Computed values

## BiSb3Te6 in Pm, sheet, 2 layers
PBE0@PBE results
IP: 5.3 eV

## MnIr2Co(100) in I-4m2, film thickness 7.3 Å
mBEEF results
remark: doubtful
E_vac − E_F: 4.9 eV

## perovskite YScO3, yttrium-site hafnium, 1 of 8 replaced
r2SCAN meta-GGA results
substitution energy: 2.9 eV

## Sr4IrO6 in R-3c, oxygen-site selenium, 1 of 24 replaced
DFT (PBEsol) results
substitution energy: 3.4 eV

## Pd3Cu4 in R-3, copper-site zinc (next to 8 Cu), 1 of 16 replaced
rSCAN results
remark: doubtful: it includes the strain energy of another functional's geometry
substitution energy: -0.7 eV

## BaYAgSSe2 in Cmcm
HSE06 hybrid DFT results
calculated maximum gap around the Fermi energy: 2.199 eV
calculated energy separation between the highest filled and lowest empty states: 2.199 eV

## Cs2LiCrBr6(10-10) in P-3m1, film thickness 19.3 Å
mBEEF results
highest spin moment of any atom: 3.093 Bohr magnetons

## PdPtNi6B4 in Amm2
DFT (PBEsol) results
mean density of states in a window of roughly ±0.4 eV centred on E_F: 0.601 states/eV per atom
alloy formation enthalpy from the Fmm2 parent compounds PdNi3B2 and PtNi3B2: -0.468 meV/atom

## Bi3Sb3S2Te7 in P1, ultrathin sheet, N = 2 layers
rVV10 results
remark: doubtful
IP: 5.0 eV

## BaMgSi(010) in Pnma, film thickness 11.9 Å
DFT-LDA results
IP: 3.2 eV

## CrCo3(0001) in P6_3/mmc, film thickness 3.9 Å
DFT (PBEsol) results
remark: doubtful
mean density of states in a window of roughly ±0.2 eV centred on E_F: 1.117 states/eV per atom
electron spin polarization in an energy window around E_F: -64.17 %
highest spin moment of any atom: 1.599 Bohr magnetons

## La3Ni2N3SbP in Cmcm
DFT (PBEsol) results
E_f: -1.1 eV/atom

## half-Heusler NbIrGe in F-43m, neutral Ge-on-Nb antisite, 24-atom cell
r2SCAN meta-GGA results
total magnetic moment per cell: 0.901 Bohr magnetons
highest spin moment of any atom: 0.058 Bohr magnetons

## Au4Cu in C2/m, neutral copper monovacancy, supercell of 30 atoms
HSE03 results
mean density of states in a window of roughly ±0.4 eV centred on E_F: 0.243 states/eV per atom

## Pd5Ag, (010)-cut slab, ca. 12 Å thick, outermost palladium exchanged for nickel
DFT (PBEsol) results
net magnetic moment μ: 0.4 μ_B/atom

## In4AlGa3S6Se2, ultrathin sheet
TPSS results
IP: 6.2 eV